DFT results

Sr3Mg2Cu2Sb4 [P-3m1]
functional: r2SCAN and r2SCAN+rVV10
high-frequency dielectric constant ε_∞: 10.7
lattice contribution to the permittivity ε_latt: 5.11
index of refraction (n): 3.26
birefringence magnitude: 0.337
reflectivity below the band gap: 0.282
electronic polarizability volume: 55.0 Å³ per formula unit

Mg3V2O8 [R-3m]
functional: r2SCAN
high-frequency dielectric constant ε_∞: 3.47
lattice contribution to the permittivity ε_latt: 5.25
index of refraction (n): 1.86
birefringence magnitude: 0.039
reflectivity below the band gap: 0.091
electronic polarizability volume: 15.3 Å³ per formula unit